compound, space group, system, functional, remark, defect formation enthalpy ΔHf [eV]
MgLa2CoC, P4/mmm, "neutral Co vacancy, 30-atom cell, from the pure elements", DFT-r2SCAN, -, 3.00
Pd3Pt5, "R-3m, no. 166", "neutral Pt vacancy defect (Vac_Pt) (site 1 of 3), 32-atom supercell, Pd-rich conditions", MACE-MPA-0 (machine-learned potential), -, 1.15
Pt6PdNi8, C2/m, "neutral Pt vacancy (site 2 of 2), 30-atom cell, from the pure elements", DFT-PBEsol, -, 1.65
Ag3Au2Mg4, "P-3m1, no. 164", "neutral Mg-on-Ag antisite defect (Mg_Ag) (8-fold site), relative to the pure elements, supercell of 36 atoms", PET-OMat-S (machine-learned potential), -, 0.22
YFe2GeP, I4mm, "neutral Y vacancy, 25-atom cell, from the pure elements", LAK, doubtful: it includes the strain energy of another functional's geometry, 4.07
Pb4SSnTe4, "C2/m, no. 12", "neutral Te vacancy defect (Vac_Te) (next to 3 Pb and 3 Sn), relative to the pure elements, supercell of 30 atoms", DFT-HSE06, doubtful: it includes the strain energy of another functional's geometry, 2.23
Al4Ca2PdPt3, "P-4m2, no. 115", "neutral Pt vacancy defect (Vac_Pt) (4-fold site), relative to the pure elements, supercell of 40 atoms", DFT-HSE06, doubtful: it includes the strain energy of another functional's geometry, 2.44
AlMgPt6, "P4/mmm, no. 123", "neutral Mg-on-Pt antisite defect (Mg_Pt) (next to 4 Al and 8 Pt), relative to the pure elements, supercell of 32 atoms", MS-PBEl, doubtful: it includes the strain energy of another functional's geometry, -0.68